formula	system	method	remark	binding energy of the W 4f7/2 photoemission line (zero at the Fermi level, calibrated using one measured line) [eV]	W 4f7/2 binding energy shift relative to the substrate peak [eV]
adsorbate-free W (110) facet	surface W atom (bonded to 10 W, and to Br of the adsorbate; level with the adsorbate-free surface's top heavy atom; one of 4 alike) beside reacted TiBr4 (split into Br2Ti (on W) and 2 × Br (on W)), surface coverage 0.88 nm⁻²	PBEsol ΔSCF on r²SCAN+rVV10 geometries	its lab check passed, but had no case like this; other products may be lower	31.22	-0.17